formula & case & method & remark & Bader charge of Ti (ground state) [e] & Bader charge of Ti (with the core hole, counting its charge) [e] \\
\hline
clean (110) face of TiO$_{2}$ in the rutile structure & surface Ti atom (bonded to 5 O, and to S of the adsorbate; 1.0 Å below the adsorbate-free surface's top heavy atom) beside the adsorbed product of the step H2S → SH* + H* (H2S dissociates at a bond to H), at a coverage of 0.87/nm² & r²SCAN on r²SCAN+rVV10 geometries & the product may have lower forms & 2.23 & 1.99 \\